Calculated properties

Q: What does r²SCAN ΔSCF on r²SCAN+rVV10 geometries give for a surface Zn atom (bonded to O and 2 F, and to N of the adsorbate; 0.2 Å below the adsorbate-free surface's top heavy atom) beside intact adsorbed pyridine on fluorinated wurtzite ZnO(10-10), with 11.9 F per nm² (coverage 0.75 per nm²) (remark: its lab check passed, but had no case like this; the surface is metastable, as it has a lower form; its calibration, in a metal, may not carry over; a bond of the surface opens)?
A: The binding energy Eb of the zinc 2p3/2 level with respect to the vacuum level of the surface without adsorbates (calibrated to one measured line) is 1028.32 eV.

Task: estimate the DD-PBE0 on HSE06 geometries result for interstitial Ag in monoclinic HfO2 (P21/c) (charge +2, spin 1/2, about Ci symmetry, nucleus: O with 3 Hf at 2.03 to 2.14 Å, 4.74 Å from the atom with the most spin, mean of 2 alike).
Answer: isotropic hyperfine parameter a for ¹⁷O -2.12 MHz, ¹⁷O anisotropic HFCC A_aniso (A∥ = A_iso + 2A_aniso) -1.36 MHz, e²qQ/h for ¹⁷O 0.69 MHz and net spin within the atom's Voronoi cell 0.008 electrons

Q: What does r²SCAN ΔSCF on r²SCAN+rVV10 geometries give for an N atom (in C6H18N3Sn; bonded to 2 C and Sn) of reacted Sn(NMe2)4 (split into C6H18N3Sn (on Ge) and C2H6N (on Ge)) on clean Ge(100)-p(2×2) with buckled dimers (0.78 nm⁻² coverage) (remark: not checked against measurements; other products may be lower)?
A: The XPS chemical shift of N 1s relative to nitrogen bonded to 2 C and Sn in gaseous tetrakis(dimethylamino)tin is -0.75 eV, the initial-state N 1s binding-energy shift vs. N bound to 2 C and Sn in gas-phase TDMASn is 0.59 eV and the core-hole screening contribution to the nitrogen 1s shift relative to N bonded to 2 C and Sn in gaseous Sn(NMe2)4 is -1.34 eV.

Q: What does HSE06 give for the (Mg_Ga + Mg_Ga) complex in GaN (charge -1, spin 1/2, about Cs symmetry, nucleus: N with 3 Ga at 1.91 to 1.92 Å and 1 Mg at 2.06 Å, 3.2 Å from the atom with the most spin)?
A: The isotropic hyperfine parameter A_iso of ¹⁴N is 5.28 MHz, the axial part b of the ¹⁴N hyperfine interaction (A∥ = a_iso + 2b) is 3.69 MHz, the ¹⁴N quadrupole coupling constant e²qQ/h is -1.41 MHz, the η_EFG is 0.22, the net spin within the atom's Voronoi cell is 0.068 electrons and the l = 0 projected spin population in the atom's PAW sphere is 0.003 electrons.

Q: What does harmonic transition-state theory on RPBE//rev-vdW-DF2 give for the reaction Rh(EtCp)(chd)* → Rh(cyclo[C(CHCH3)CHCHCHCH])(chd)* + H* on Rh(211) precovered with 1.1 (EtCp) per nm² (1.78 nm² cell, chd: 1,3-cyclohexadiene) (remark: DFT didn't follow the whole path; may be too fast, as any rise to the separated fragments isn't counted)?
A: The log10 of the unblocked reaction probability per gas-surface encounter at 300 °C (no blocking by the layer) is -11.8.

Task: estimate the r²SCAN result for an O atom (bonded to 4 Zn; 2.82 Å from the defect) at an O vacancy with one H 3.7 Å away (charge -1; as H on metal; the missing O was bonded to 1 Ga and 3 Zn; the metals nearest to the vacant site are Ga at 1.3 Å, Ga at 1.7 Å, Zn at 2.3 Å, Zn at 3.3 Å and Zn at 3.4 Å) in amorphous In-Ga-Zn-O (In:Ga:Zn = 1:3:6) (remark: not checked against measurements; a learned potential made the glass; metals trap two of the electrons, and in HSE06 such forms are almost never as stable as charge +1; without the cell's charged background, about 0.2 eV higher per unit of positive charge; with the core hole its sign may differ).
Answer: initial-state contribution to the O 1s binding energy shift from the average over O atoms in the defect-free film 0.02 eV and change in the atom's initial-state O 1s binding energy on introducing the defect -0.25 eV

Task: estimate the r²SCAN on r²SCAN+rVV10 geometries result for a surface N atom (bonded to 2 H and Al, and to Al of the adsorbate; accepting an H bond from N, donating 2 H bonds to N; 0.1 Å above the adsorbate-free surface's top heavy atom) beside intact adsorbed AlEt3 on (3NH2 + NH3)/AlN(0001) with one adsorbate on each top-layer Al (1.00 nm⁻² coverage) (remark: the slab has an unscreened polarization field).
Answer: ground-state QTAIM charge of N -1.76 e and QTAIM charge of N in the presence of the core hole, including the hole's charge -1.52 e

Q: What does r²SCAN give for an O atom (bonded to 4 Zn; 2.95 Å from the defect) at an O vacancy holding one H (charge +1; as H on metal; the missing O was bonded to 2 In and 2 Zn; nearest metals Zn at 1.9 Å, In at 2.2 Å, In at 2.4 Å, Zn at 2.7 Å and Zn at 3.6 Å) in amorphous In-Zn-O with In:Zn = 1:5 (remark: such values missed their lab check; a learned potential made the glass)?
A: The ¹⁷O quadrupole coupling constant (C_Q) is -1.83 MHz and the quadrupolar asymmetry is 0.20.

Task: estimate the DD-PBE0 on HSE06 geometries result for the (Hf_La + Hf_La) complex in hexagonal La2O3 (P-3m1, #164) (charge -1, spin 1/2, about C1 symmetry, nucleus: O with 4 La at 2.31 to 2.57 Å, part of the defect, 5.09 Å from the atom with the most spin) (remark: this charge is never the stable one; the cell is far too small for this state).
Answer: isotropic hyperfine parameter a for ¹⁷O -2.53 MHz, ¹⁷O anisotropic HFCC A_aniso (A∥ = A_iso + 2A_aniso) -0.17 MHz, e²qQ/h for ¹⁷O -1.09 MHz and net spin within the atom's Voronoi cell 0.003 electrons

Q: What does r²SCAN molecular dynamics give for the recoil ejection of Si from the surface of OH/H co-terminated Si(100)-(2×1), one of each per dimer, OH aligned on one side of the row (outward kick perpendicular to the surface on the Si atom (4 Si-Si surface bonds, 3.26 Å below the top atom), 1.18 nm² supercell at 0 K, one trajectory after 14.11 eV recoil)?
A: The Si restoring force (t = 53.76 fs) is 1.12 eV/Å, the Si restoring force (t = 65.36 fs) is 1.01 eV/Å, the Si restoring force (t = 77.36 fs) is 0.88 eV/Å, the Si restoring force (t = 90.86 fs) is 0.57 eV/Å, the Si restoring force (t = 105.86 fs) is 0.28 eV/Å and the Si restoring force (t = 120.86 fs) is 0.19 eV/Å.

Task: estimate the ωB97M-V/SMD//B3LYP-D4 with no outer waters result for the aqueous conversion of [CoBr2(H2O)4] (octahedral, quartet) to [CoBr2(H2O)3] (trigonal bipyramidal, quartet) (water in the balanced reaction taken as liquid) (remark: not checked against measurements).
Answer: standard Gibbs free energy change at 25 °C -0.1 kJ mol⁻¹

Q: What does RPBE give for a single Au adatom on Mo(110) under 1.5% of biaxial compression (remark: the same calculation in r2SCAN+rVV10 missed its lab check on metal adatoms)?
A: The adsorption energy referenced to the isolated gas-phase atom (negative if bound) is -3.140 eV.

Q: What does PBEsol on HSE06 geometries give for the point defect Ag_i in alpha-Al2O3 (charge 0, spin 1/2, about C3 symmetry, nucleus: O with 4 Al at 1.78 to 2.10 Å, 1.78 Å from the atom with the most spin, mean of 3 alike) (remark: this charge is never the stable one)?
A: The isotropic hyperfine parameter a for ¹⁷O is -37.6 MHz, the ¹⁷O anisotropic HFCC A_aniso (A∥ = A_iso + 2A_aniso) is -2.58 MHz, the e²qQ/h for ¹⁷O is 2.65 MHz and the net spin within the atom's Voronoi cell is 0.019 electrons.

Task: estimate the optB88-vdW on rev-vdW-DF2 geometries result for an ordered monolayer of the phosphonic acid C10H6F17O3P (R-PO(OH)2 → RPO3H* + ½ H2, R = 1H,1H,2H,2H-perfluorodecyl) on clean RuAl(110) (remark: this kind of calculation missed its lab check; r2SCAN+rVV10's magnetism here may be an artefact).
Answer: grafting density giving the lowest per-molecule energy (of 2.28, 2.66 and 3.19) 3.19 molecules/nm²

Task: estimate the PBEsol at r²SCAN's lattice result for B on Si's site next to B on Si's site in 3C-SiC (F-43m) (3C polytype, charge 0, Cs symmetry).
Answer: shortest B–C bond length at the defect 1.609 angstrom and avg. B–C separation (3 C neighbours, B of the defect more distant from its closest C) 1.636 angstrom

Task: estimate the r²SCAN on r²SCAN+rVV10 geometries result for an O atom (in ClOW; bonded to W, and to W of the surface) of reacted WOCl4 (split into ClOW (on W) and 3 × Cl (on W)) on pristine tungsten (110) substrate (0.88 nm⁻² coverage) (remark: other products may be lower).
Answer: ground-state QTAIM charge of O -1.06 e, QTAIM charge of O in the presence of the core hole, including the hole's charge -0.73 e and core-hole-induced increase in the adsorbate's Bader electron count (overestimates CT) 0.89

Task: estimate the rev-vdW-DF2 on r²SCAN+rVV10 geometries result for the reaction In-O + H2 → In-H + H-O of one molecule with one In-O bond in amorphous In2O3 (at one 2.11 Å bond picked as typical, with the attacked In bonded to 5 O, and the leaving O to 4 In at angles of 99°, 117° and 126° to the bond) (remark: barely checked against measurements; a learned potential made the glass; other bonds change too; probably about 0.2 eV too low, to judge by coupled cluster on molecules; the search is unsure in glasses with a metal; reducing the cations instead may be far more favourable).
Answer: E(TS) − E(free molecule) − E(empty glass) 1.67 eV and Ea (from the molecule's lowest state next to the bond) 0.30 eV

Task: estimate the r²SCAN+rVV10 result for monoclinic (P21/c) HfO2 with Sc on 6.25% of the cation sites and H on 3.12% of the anion sites (stress-free, one quasi-random Hf30Sc2O62H2 cell).
Answer: effective CN of Sc 6.8, mean bond length at Sc sites 2.143 angstrom, effective CN of Hf 6.7, mean bond length at Hf sites 2.123 angstrom, effective CN of O 3.5 and mean bond length at O sites 2.124 angstrom

Task: estimate the rev-vdW-DF2 result for HI adsorbed on Ru(0001) precovered with 1.9 (MeCp) per nm² (1.59 nm² cell) (remark: this method missed its lab check on clean surfaces).
Answer: ΔE_ads (negative for stable adsorption) -0.79 eV

Task: estimate the r²SCAN+rVV10 result for the reaction P-O + CH3OH → P-OCH3 + H-O of one molecule with one P-O bond in Si32P4O74 supercell representing PSG with Si/P = 8 (one typical bond, r = 1.58 Å, θ(P–O–P) = 132°, nearest neighbors of attacked P: 4 O, of leaving O: 2 P) (remark: the glass is a bond-switching model; other bonds change too; the highest of 2 saddles; the H passes by way of another atom; rough, as the saddle's unstable mode wasn't resolved).
Answer: ΔZPE‡ relative to the separated gas molecule and glass host 0.08 eV

Q: What does HSE06-D3(BJ)//r²SCAN+rVV10 give for the etch step (*N)SiF3 + HF(g) + H2O(g) → *NH + H2O(g) + SiF4(g) (HF breaking the last Si-N back bond, with H2O as the proton's relay; once the site has reacted with 2 HF) on non-crystalline Si3N4 with surface concentrations [NH2] = 4.3 nm⁻² and [NH] = 4.3 nm⁻² (Si site with initial Si-F bond lengths of 1.57, 1.58 and 1.59 Å and Si-N of 1.68 Å, cleavage of the 1.68 Å bond, 1.16 nm² surface cell) (remark: not checked against measurements; its edge-sharing tetrahedra may be unusually reactive; one patch of a glass that a learned potential made; one site of one small amorphous model; the reference surface relaxed to a lower form; the surface is metastable, as it has a lower form)?
A: The energy of reaction for infinitely separated reactants and products is -0.66 eV.

Q: What does HSE06 give for a V_O–2H complex near the a-Al2O3/β-Ga2O3(-201) interface (3.1 Å deep in a-Al2O3, measured from interface 1) (remark: one site in one model; its depth differs with its charge)?
A: The total spin magnetic moment (q = +2) is 0.00 μ_B.

Task: estimate the rev-vdW-DF2 result for Al(C2H5)3 adsorbed on Al/Sc-terminated Al3Sc(111) precovered with 2.5 (Cp) per nm² (2.03 nm² cell) (remark: this method missed its lab check on clean surfaces; the surface itself rearranges; the clean surface's cell may differ in width).
Answer: coverage-induced change in adsorption energy from the clean surface (positive if weaker) 0.41 eV

Task: estimate the r²SCAN result for interstitial O near the interface of Al2O3 on cation-terminated In0.5Ga0.5As(001) (0.7 Å into the In0.5Ga0.5As from interface 2, the lower cation-terminated (001) face of In0.5Ga0.5As against Al2O3, bonded to 1 As + 1 In at charge +2, bonded to 1 Al + 1 Ga + 1 In at charge -2) (remark: one site in one model; includes a wider rearrangement of the stack; the defect moves or rebonds away from this site; not converged with the cell's size; a charge may be bound only by the small cell; its depth differs with its charge; the same calculation in HSE06 missed its lab check).
Answer: effective correlation energy U_eff at charge state -1 -0.71 eV

Q: What does rev-vdW-DF2//r²SCAN+rVV10 give for the etch step XeF2(g) → F (on 1 Zn) + XeF (on 1 S) (XeF2 breaking its Xe-F bond) on bare ZnS(110) (zinc-blende phase) (1.22 nm² slab cell) (remark: not checked against measurements)?
A: The initial-state adsorption energy E_ads (negative values indicate binding) is -0.52 eV and the product energy with respect to the separated reactants is -0.50 eV.

Task: estimate the r²SCAN result for an In atom (bonded to 5 O and 1 H; to 6 O without the defect; 1.91 Å from the defect) at interstitial H (charge -1; as H on metal; nearest metals In at 1.8 Å, In at 1.9 Å, Zn at 2.7 Å, Zn at 3.0 Å and In at 3.2 Å) in amorphous In-Ga-Zn oxide (In:Ga:Zn = 2:1:1) (remark: not checked against measurements; a learned potential made the glass; usually not the lowest form at this charge; without the cell's charged background, about 0.2 eV higher per unit of positive charge; with the core hole its sign may differ).
Answer: initial-state contribution to the In 1s binding energy shift from the average over In atoms in the defect-free film 0.04 eV and change in the atom's initial-state In 1s binding energy on introducing the defect 0.42 eV

Q: What does r²SCAN+rVV10 give for a shorted capacitor of polar (Pca21) Hf0.5Zr0.5O2 (001) on Ti-ended TiN(111) and under Nb-ended NbN(111) (8 cation planes thick, ordered alloy, rock-salt TiN and rock-salt NbN strained to fit the film, abrupt single-domain model, polarization counted from cubic fluorite, polarized away from the top interface, at the interface that the polarization points away from) (remark: not checked against measurements; an electrode reconstructed; the film became distorted at an interface)?
A: The area-normalised count of contacts from film oxygen to electrode niobium is 22.7 per nm², the minimum d(O–Nb) across the interface (film O, electrode Nb) is 2.14 angstrom, the mean contact distance between the film's oxygen and the electrode's niobium atoms is 2.19 angstrom, the area-normalised count of contacts from film zirconium to electrode niobium is 12.6 per nm², the minimum d(Zr–Nb) across the interface (film Zr, electrode Nb) is 2.90 angstrom and the mean contact distance between the film's zirconium and the electrode's niobium atoms is 3.45 angstrom.

Task: estimate the G0W0@ωB97X-D3(BJ)//ωB97X-D3(BJ) result for gaseous GaHMe (name: hydrido(methyl)gallium) (remark: not checked against measurements).
Answer: ionization energy of occupied level 7, counted from the highest, degenerate levels grouped 14.6 eV, ionization energy of occupied level 8, counted from the highest, degenerate levels grouped 22.2 eV and ionization energy of occupied level 9, counted from the highest, degenerate levels grouped 26.1 eV

Q: What does DD-RSH-CAM give for the point defect Ca_Ga in α-Ga2O3 (R-3c, #167) (remark: the host's gap may be too wide; this method missed its lab check)?
A: The trap level Et − Ev (+1/-1) is 1.81 eV and the trap depth Ec − Et (+1/-1) is 4.08 eV.

Q: What does PBEsol ΔSCF on r²SCAN+rVV10 geometries give for a surface Ir atom (bonded to 9 Ir, and to F of the adsorbate; 1.2 Å below the adsorbate-free surface's top heavy atom; one of 2 alike) beside intact adsorbed TiF4 on Ir(111), with a quarter layer of O in fcc hollows (2×2) (coverage 0.98 per nm²) (remark: its lab check passed, but had no case like this; partly dissociated, with a bond stretched by over 18%; a bond of the surface opens)?
A: The Ir 4f7/2 core-level binding energy relative to EF (calibrated against one experimental peak) is 60.61 eV and the Ir 4f7/2 chemical shift referenced to the substrate's own Ir 4f7/2 line is -0.20 eV.

Task: estimate the r²SCAN result for a Ga atom (neighbours O at 1.84, 1.86, 1.91 and 1.94 Å; nearest metal Ga at 2.81 Å; 4.01 Å from the defect) at an O vacancy with two H 3.0 Å away (charge +1; as H2; the missing O was bonded to 1 Ga and 2 Zn; the metals nearest to the vacant site are Ga at 1.8 Å, Zn at 2.6 Å, Zn at 2.8 Å, In at 3.1 Å and Ga at 3.7 Å) in a-InGaZnO4 at a low density of 4.75 g/cm³ (remark: a learned potential made the glass; the structure isn't a minimum in HSE06; this form is never the stable one in HSE06).
Answer: site-projected s spin magnetisation (PAW sphere) 0.002 electrons, α minus β p-electron population in the atom's PAW sphere -0.001 electrons and d contribution to the atomic spin moment inside the PAW sphere 0.002 electrons

Task: estimate the LC-ωPBE-D3(BJ)/SMD//B3LYP-D4 result for the aqueous oxidation of the Si-Si bond of SiH(OSiH3)(SiH3)-SiH3 (a cluster model of silicon's native oxide) by H2O2 with NH3 (3 further explicit waters, etchant at 1 mol/L, its parts already together, multistep oxidation) (remark: this method missed its lab check; the change with temperature is unreliable).
Answer: lg(k/s⁻¹) per bond from Eyring theory at 80 °C and c(preassociated etchant) = 1 mol/L 1.1